formula	symmetry	case	theory	remark	HSE06 barrier height min(Φe, Φh) from SiC (cubic) [eV]
TaGaMgCaO6	Pc	(010) slab, against: SiC	band alignment (HSE06, as a correction to r²SCAN)	about 0.5 eV less on a face of like energy	1.35